Computed values

HSE06 on r2SCAN geometries run on reduced-density amorphous InGaZnO4 (ρ = 5.24 g cm⁻³), In atom (neighbours O at 2.12, 2.25, 2.26 and 2.38 Å; nearest metal Zn at 2.96 Å; 2.42 Å from the defect) with the most spin in its sphere at an O vacancy holding one H (charge 0; as H on metal; the missing O was bonded to 2 In and 2 Zn; nearest metals In at 2.1 Å, Zn at 2.4 Å, In at 2.4 Å, Zn at 2.6 Å and Ga at 4.1 Å) (remark: not checked against measurements; a learned potential made the glass; this method's Ga and In couplings were 30 to 70% too small in two measured radicals; the isotropic part lacks core polarization; this form is never the stable one in HSE06) finished: isotropic hyperfine constant A_iso of ¹¹⁵In = 5609 MHz, smallest-magnitude principal value of the ¹¹⁵In hyperfine tensor = 5526 MHz, intermediate-magnitude principal value of the ¹¹⁵In hyperfine tensor = 5535 MHz, principal hyperfine parameter Aii of ¹¹⁵In (largest in magnitude) = 5765 MHz
transition-state theory on HSE06-D3(BJ)//r2SCAN+rVV10 run on hydroxylated α-cristobalite SiO2(101) with 4.9 single silanols per nm², etch step (*O)3SiH + H2O(g) → (*O)2SiH(OH) + *OH (H2O breaking the Si-O back bond), 1.63 nm² surface cell (remark: r2SCAN+rVV10 missed its lab check on barriers) finished: log10 of the pseudo-first-order rate constant in s⁻¹ per free site, from the gas at 1 Torr and 25 °C = -18.6, log10 of the pseudo-first-order rate constant in s⁻¹ per free site, from the gas at 1 Torr and 250 °C = -9.8, log10 of the pseudo-first-order rate constant in s⁻¹ per free site, from the gas at 1 Torr and 600 °C = -4.9, log10 of the first-order rate constant in s⁻¹ for reaction of the adsorbed reactant at 25 °C = -18.2, log10 of the first-order rate constant in s⁻¹ for reaction of the adsorbed reactant at 250 °C = -5.2, log10 of the first-order rate constant in s⁻¹ for reaction of the adsorbed reactant at 600 °C = 1.7
r2SCAN on r2SCAN+rVV10 geometries run on freestanding (100)-oriented antipolar Pbca HfO2 thin film with a thickness of 6 cation layers, hkl for a 10.0 × 5.2 × 5.0 Å cell, ε_biax = +3%, bare (remark: not checked against measurements) finished: E_rel of the parent bulk at equal strain (ref. unstrained bulk m-phase, P21/c) = 114.2 meV per cation